Within rev-vdW-DF2, Ru(PF3)4 adsorbed on Ru(0001) already carrying 7.5 O adatoms per square nanometre (surface cell area 1.59 nm²) (remark: an adsorbed state may be short-lived) is found to have a sum of net atomic Bader charges over the adsorbate of -0.14 e, a Δφ on adsorption of -0.23 eV and a highest unscaled harmonic adsorbate frequency ω_max of 880 cm^-1.